DFT results

At the DFT (r2SCAN) level, CaNb2Ga4 (I4/mmm) shows a 3d-projected local density of states at the Fermi level per eV per calcium atom of 0.46, a 4d-projected local density of states at the Fermi level per eV per niobium atom of 1.32, a 4s-projected local density of states at the Fermi level per eV per gallium atom of 0.030 and a 4p-projected local density of states at the Fermi level per eV per gallium atom of 0.23. At the DFT (r2SCAN) level, VNiAl2 (P4/mmm) shows a 3d-projected local density of states at the Fermi level per eV per vanadium atom of 1.00, a 3d-projected local density of states at the Fermi level per eV per nickel atom of 0.53 and a 3p-projected local density of states at the Fermi level per eV per aluminum atom of 0.15. At the DFT (r2SCAN) level, La6CoNi2 (P21/c) shows a 5d-projected local density of states at the Fermi level per eV per lanthanum atom of 1.03, a 4f-projected local density of states at the Fermi level per eV per lanthanum atom of 0.095, a 3d-projected local density of states at the Fermi level per eV per cobalt atom of 0.39 and a 3d-projected local density of states at the Fermi level per eV per nickel atom of 0.23. At the r2SCAN+rVV10 level, Pt3Rh2Se10 (P-3m1) shows a 5d-projected local density of states at the Fermi level per eV per platinum atom of 0.065, a 4d-projected local density of states at the Fermi level per eV per rhodium atom of 0.51 and a 4p-projected local density of states at the Fermi level per eV per selenium atom of 0.31. According to DFT (r2SCAN), LaCo2Ga9 (P6/mmm) has a 5d-projected local density of states at the Fermi level per eV per lanthanum atom of 0.68, a 4f-projected local density of states at the Fermi level per eV per lanthanum atom of 0.13, a 3d-projected local density of states at the Fermi level per eV per cobalt atom of 0.57, a 4s-projected local density of states at the Fermi level per eV per gallium atom of 0.062 and a 4p-projected local density of states at the Fermi level per eV per gallium atom of 0.091. At the DFT (r2SCAN) level, BaMgZn2Al2 (P-3m1) shows a 5d-projected local density of states at the Fermi level per eV per barium atom of 0.95, a 3d-projected local density of states at the Fermi level per eV per zinc atom of 0.012 and a 3p-projected local density of states at the Fermi level per eV per aluminum atom of 0.54. According to DFT (r2SCAN), Sc3Zr3FeSb2 (P-62m) has a 3d-projected local density of states at the Fermi level per eV per scandium atom of 0.48, a 4d-projected local density of states at the Fermi level per eV per zirconium atom of 0.70, a 3d-projected local density of states at the Fermi level per eV per iron atom of 0.42, a 5s-projected local density of states at the Fermi level per eV per antimony atom of 0.005 and a 5p-projected local density of states at the Fermi level per eV per antimony atom of 0.078. According to DFT (r2SCAN), CaTiPt (P4/nmm) has a 3d-projected local density of states at the Fermi level per eV per calcium atom of 0.48, a 3d-projected local density of states at the Fermi level per eV per titanium atom of 1.15 and a 5d-projected local density of states at the Fermi level per eV per platinum atom of 0.13. At the DFT (r2SCAN) level, BaLaAl2Ge (Cmcm) shows a 5d-projected local density of states at the Fermi level per eV per barium atom of 0.40, a 5d-projected local density of states at the Fermi level per eV per lanthanum atom of 0.68, a 4f-projected local density of states at the Fermi level per eV per lanthanum atom of 0.062, a 3p-projected local density of states at the Fermi level per eV per aluminum atom of 0.27, a 4s-projected local density of states at the Fermi level per eV per germanium atom of 0.005 and a 4p-projected local density of states at the Fermi level per eV per germanium atom of 0.14. At the DFT (r2SCAN) level, Ti4Cu3Zn2 (C2/m) shows a 3d-projected local density of states at the Fermi level per eV per titanium atom of 1.06, a 3d-projected local density of states at the Fermi level per eV per copper atom of 0.16 and a 3d-projected local density of states at the Fermi level per eV per zinc atom of 0.018. At the DFT (r2SCAN) level, La2Ag3ZnIn4 (P-4m2) shows a 5d-projected local density of states at the Fermi level per eV per lanthanum atom of 1.05, a 4f-projected local density of states at the Fermi level per eV per lanthanum atom of 0.10, a 4d-projected local density of states at the Fermi level per eV per silver atom of 0.072, a 3d-projected local density of states at the Fermi level per eV per zinc atom of 0.010, a 5s-projected local density of states at the Fermi level per eV per indium atom of 0.040 and a 5p-projected local density of states at the Fermi level per eV per indium atom of 0.48. According to DFT (r2SCAN), La2Ag3 (Fdd2) has a 5d-projected local density of states at the Fermi level per eV per lanthanum atom of 1.76, a 4f-projected local density of states at the Fermi level per eV per lanthanum atom of 0.16 and a 4d-projected local density of states at the Fermi level per eV per silver atom of 0.063. According to r2SCAN+rVV10, SrPtAuBi2 (P21/m) has a 4d-projected local density of states at the Fermi level per eV per strontium atom of 0.26, a 5d-projected local density of states at the Fermi level per eV per platinum atom of 0.38, a 5d-projected local density of states at the Fermi level per eV per gold atom of 0.077, a 6s-projected local density of states at the Fermi level per eV per bismuth atom of 0.038 and a 6p-projected local density of states at the Fermi level per eV per bismuth atom of 0.47. At the DFT (r2SCAN) level, Ti2CoZn2 (I4/mmm) shows a 3d-projected local density of states at the Fermi level per eV per titanium atom of 1.10, a 3d-projected local density of states at the Fermi level per eV per cobalt atom of 0.35 and a 3d-projected local density of states at the Fermi level per eV per zinc atom of 0.014. According to r2SCAN+rVV10, La2Os2Cl (P63/mmc) has a 5d-projected local density of states at the Fermi level per eV per lanthanum atom of 0.49, a 4f-projected local density of states at the Fermi level per eV per lanthanum atom of 0.082, a 5d-projected local density of states at the Fermi level per eV per osmium atom of 0.83 and a 3p-projected local density of states at the Fermi level per eV per chlorine atom of 0.018. According to DFT (r2SCAN), MnCo2 (Cmmm) has a 3d-projected local density of states at the Fermi level per eV per manganese atom of 0.18 and a 3d-projected local density of states at the Fermi level per eV per cobalt atom of 0.19. At the DFT (r2SCAN) level, MgNb3Fe8 (R3m) shows a 4d-projected local density of states at the Fermi level per eV per niobium atom of 1.29 and a 3d-projected local density of states at the Fermi level per eV per iron atom of 0.60. According to DFT (r2SCAN), Sr4In3Si (Pmm2) has a 4d-projected local density of states at the Fermi level per eV per strontium atom of 0.21, a 5s-projected local density of states at the Fermi level per eV per indium atom of 0.010, a 5p-projected local density of states at the Fermi level per eV per indium atom of 0.35 and a 3p-projected local density of states at the Fermi level per eV per silicon atom of 0.16. According to DFT (r2SCAN), LaCr2Si2C (P4/mmm) has a 5d-projected local density of states at the Fermi level per eV per lanthanum atom of 0.56, a 4f-projected local density of states at the Fermi level per eV per lanthanum atom of 0.076, a 3d-projected local density of states at the Fermi level per eV per chromium atom of 0.69, a 3p-projected local density of states at the Fermi level per eV per silicon atom of 0.18 and a 2p-projected local density of states at the Fermi level per eV per carbon atom of 0.16. At the DFT (r2SCAN) level, ordered Hf0.5Zr0.5Zn (P4/mmm) shows a 5d-projected local density of states at the Fermi level per eV per hafnium atom of 0.25, a 4d-projected local density of states at the Fermi level per eV per zirconium atom of 0.32 and a 3d-projected local density of states at the Fermi level per eV per zinc atom of 0.005. At the DFT (r2SCAN) level, Cu3Zn4Al (C2/m) shows a 3d-projected local density of states at the Fermi level per eV per copper atom of 0.050, a 3d-projected local density of states at the Fermi level per eV per zinc atom of 0.005 and a 3p-projected local density of states at the Fermi level per eV per aluminum atom of 0.23. At the DFT (r2SCAN) level, CoRhSn4 (C2/c) shows a 3d-projected local density of states at the Fermi level per eV per cobalt atom of 0.50, a 4d-projected local density of states at the Fermi level per eV per rhodium atom of 0.19, a 5s-projected local density of states at the Fermi level per eV per tin atom of 0.034 and a 5p-projected local density of states at the Fermi level per eV per tin atom of 0.21. According to DFT (r2SCAN), NiAs-type RhTe has a 4d-projected local density of states at the Fermi level per eV per rhodium atom of 0.67, a 5s-projected local density of states at the Fermi level per eV per tellurium atom of 0.086 and a 5p-projected local density of states at the Fermi level per eV per tellurium atom of 0.35. According to DFT (r2SCAN), MgCo2Ge (Fm-3m) has a 3d-projected local density of states at the Fermi level per eV per cobalt atom of 0.29, a 4s-projected local density of states at the Fermi level per eV per germanium atom of 0.015 and a 4p-projected local density of states at the Fermi level per eV per germanium atom of 0.13.